DFT results

Er2CuSe2O14Te2 in P-1 / r2SCAN+U / G 23 GPa / Young's modulus E 59 GPa
GaCo2Nd2 in Immm / r²SCAN / G 25 GPa / Young's modulus E 67 GPa
LiSb3O4Cl2 in Amm2 / r²SCAN / G 27 GPa / Young's modulus E 70 GPa
Ti2Ca2SrO7 in I4/mmm / r²SCAN / G 99 GPa / Young's modulus E 249 GPa
Be15Cu2Ti2 in R-3m / r²SCAN / G 132 GPa / Young's modulus E 299 GPa
MgSO4 in Pnma / r2SCAN+rVV10 / G 52 GPa / Young's modulus E 128 GPa
ordered Ba0.75Sr0.25I2 in Pm / r²SCAN / G 8 GPa / Young's modulus E 22 GPa
TcAl in P4/mmm / r²SCAN / G 87 GPa
ZrKS2F in P21/m / r2SCAN+rVV10 / G 19 GPa / Young's modulus E 48 GPa
HgRhLa in P-62m / r²SCAN / G 17 GPa / Young's modulus E 47.6 GPa
La4As3 in I-43d / r2SCAN+rVV10 / G 34 GPa / Young's modulus E 87 GPa
sodium indate in R-3m / r²SCAN / G 65 GPa / Young's modulus E 161 GPa
Ga3Fe13 in Amm2 / r²SCAN / G 64 GPa / Young's modulus E 168 GPa
CaAl2Si2-type BaMg2As2 in P-3m1 / r2SCAN+rVV10 / G 37 GPa / Young's modulus E 90 GPa
Ru5La2B4 in Fmmm / r²SCAN / G 71 GPa / Young's modulus E 187 GPa
VMg5O6 in C2/m / r2SCAN+U / G 129 GPa / Young's modulus E 309 GPa